Simulation summary

Q: What does DFT (LDA) give for Os2P2NF (Pc)?
A: The average of the 4 shortest interatomic distances from the F site is 2.247 Å.

Q: What does DFT-PBEsol give for Mn2FeTe3 (R-3c) (at 2 GPa)?
A: The net magnetization is 1.04 μ_B/atom.

Q: What does PBE+D3(BJ) give for Re2Se3Te (P3m1) (in the W2Se3Te lattice)?
A: The net magnetization is 0.03 μ_B/atom.

Q: What does PBE+D3(BJ) give for WSnS3Se (P3m1) ((0001) biaxial strain, ε = +2%)?
A: The mean atomic volume is 20.6 Å³/atom.